Computed values

Within RPBE, KAgAlF5 in Pmmm, No. 47 (remark: doubtful: the cell and its end members may not have kept one structure) is found to have an excess enthalpy over a mechanical mixture of P4/mmm K2AlF5 and P4/mmm Ag2AlF5 of -2.513 meV per atom. An ultrathin sheet of YCl in R-3m, No. 166 (1 layer) was studied in r²SCAN+D3(BJ), where its heat of formation equals -1.70 eV/atom. W2MoSi6 in Fmmm, No. 69 was studied in WC (remark: doubtful), where its density of states within about 0.2 eV of the Fermi energy equals 0.080 states/eV per atom. The (0001) surface plane of MoRu3 in P63/mmc, No. 194 (6.4 Å film) was studied in LDA, where its density of states within about 0.2 eV of the Fermi energy equals 1.155 states/eV per atom.